r2SCAN meta-GGA gives WSiO5 (Pna21) a formation energy of -2.6 eV/atom.